Calculated properties

Formula  System  Method  Remark  ⁶⁷Zn quadrupole coupling constant (C_Q) [MHz]
low-density a-InGaZnO4 (ρ = 5.53 g/cm³)  Zn atom (bonded to 4 O; 3.54 Å from the defect) at interstitial H (charge -1; as a hydroxyl; nearest metals Zn at 2.3 Å, In at 2.5 Å, In at 2.6 Å, In at 3.0 Å and Ga at 3.5 Å)  LAK on r²SCAN geometries  such values missed their lab check; a learned potential made the glass; metals trap two of the electrons, and in HSE06 such forms are almost never as stable as charge +1; includes a lasting rearrangement of the glass  20.8